TiNbSiGe (Pmmm, orthorhombic), uniaxial [001] strain of +3%; PBEsol; cell parameter a: 3.513 Å; lattice parameter b: 4.569 Å; c: 7.760 Å; D_calc: 6.438 g/cc; mean nearest-neighbor separation: 2.599 Å; shortest Ge nearest-neighbour distance: 2.575 Å
FeCo₃PtNi₃ (P4̄m2, tetragonal); PBEsol; total magnetic moment per atom: 1.24 μB per atom
Lu₃Mn₃Ga₂Si (P6̄, hexagonal), (0001) plane strained biaxially by -3%, remaining dimensions unchanged; PBEsol; density of states N(E) averaged over approximately E_F ± 0.2 eV: 0.827 states/eV per atom; spin polarization around the Fermi energy: -21.21 %; largest atomic spin magnetic moment: 2.316 Bohr magnetons; energy difference ΔE with respect to the unstrained lattice: 21.46 meV/atom; average of the two in-plane principal stresses (tension taken as positive): -7.021 GPa
MnCoNi₆ (P4/mmm, tetragonal), uniaxial [001] strain of -2%; PBEsol; density of states N(E) averaged over approximately E_F ± 0.2 eV: 1.198 states/eV per atom; spin polarization around the Fermi energy: -60.11 %; largest atomic spin magnetic moment: 3.226 Bohr magnetons; energy difference ΔE with respect to the unstrained lattice: 2.252 meV/atom; uniaxial tensile stress (negative in compression): -3.465 GPa
Ir2Ni2SiGe3 (Pm), at 12 GPa; PBE (remark: doubtful: the k-mesh, or the interpolation on it, may be too coarse); density of states N(E) averaged over approximately E_F ± 0.2 eV: 0.375 states/eV per atom
HfTaNb₅N₇ (Cm, monoclinic); PBEsol; mean bond length between the Hf site and its 6 nearest neighbours: 2.193 Å
HfTa₃CN₃ (Amm2, orthorhombic); rVV10 (remark: doubtful: it includes the strain energy of another functional's geometry); formation energy per atom: -0.99 eV/atom
cinnabar-type mercuric selenide, with the lattice vectors of HgS; HSE06; calculated E_g^dir: 1.209 eV [lab value: unstrained HgSe (F-43m): band gap = 0.0 eV (zero-gap material)]
Sc₂Fe₃Ga (P6₃/mmc, hexagonal); PET-OMat-S (machine-learned potential); incompressibility: 94 GPa
Pb2RuTiO6 (I4/m); SevenNet-0 (machine-learned potential) (remark: without LO-TO splitting); highest-frequency Γ mode without LO–TO splitting: 698 1/cm
Sr₂CaF₆ (Immm, orthorhombic); PBE+D4 (remark: doubtful); hole effective mass m_h* harmonically averaged over directions: 2.381 m_0
ordered Hf₀.₆Zr₀.₄N (I4/mmm, tetragonal); PBEsol; density of states N(E) averaged over approximately E_F ± 0.2 eV: 0.310 states/eV per atom; G_VRH: 164.7 GPa; Hill Young's modulus E_H: 413.8 GPa; elastic stiffness c11: 484.0 GPa; elastic stiffness c12: 253.6 GPa; elastic stiffness c13: 115.3 GPa
ordered Mg₀.₅Hg₀.₂₅Zn₀.₂₅O (P4mm, tetragonal); PBEsol; cell parameter a: 2.984 Å; c: 10.11 Å; D_calc: 6.984 g/cc; mean nearest-neighbor separation: 2.057 Å
strontium titanium oxide (SrTiO₃) (P4mm, tetragonal); HSE06; calculated E_g^dir: 3.695 eV [lab value: SrTiO3 (cubic perovskite): smallest direct gap = 3.75 eV (Γ-Γ)]
ordered W₀.₅Mo₀.₅N (P3̄m1, trigonal), biaxial ε_∥ = +0.8%, (101̄0) plane; PBE; average volume per atom: 10.3 Å³ per atom
Ba₂ZrSnO₆ (P4/mmm, tetragonal); PBE; average electron effective mass: 0.30 m_0
NaCoZr₂F₁₁ (C2/m, monoclinic); PBE; formation energy per atom: -3.23 eV/atom
InAuO (Cmme); PBEsol; average volume per atom: 19.4 Å³ per atom
ordered HgS₀.₅Se₀.₅ (Cm, monoclinic); PET-MAD-S 1.6 (machine-learned potential); average volume per atom: 27.9 Å³ per atom
BaSrMgTeO6 (F-43m); PBEsol; cell parameter a: 8.015 Å; D_calc: 6.099 g/cc; mean nearest-neighbor separation: 2.128 Å
Ge₃Si₁₁ (Imm2, orthorhombic), pressure: 6 GPa; PBEsol (remark: doubtful: the gap is so narrow that the bands may be inverted); hole effective mass m_h* harmonically averaged over directions: 0.201 m_0
Pd₂CoNiO₄ (P2/m, monoclinic), uniaxial [001] strain of -1.5%; PBEsol; total magnetic moment per atom: 0.11 μB per atom
ordered Hf₀.₅Zr₀.₅TaTe₄ (P2/m, monoclinic), uniaxial [010] strain of +2.4%; LDA; density of states N(E) averaged over approximately E_F ± 0.4 eV: 0.486 states/eV per atom
Ti₂CoCu (P4/mmm, tetragonal), shear strain of +6.75% between the [100] and [001] directions; PBEsol; calculated electronic band gap: 0.00 eV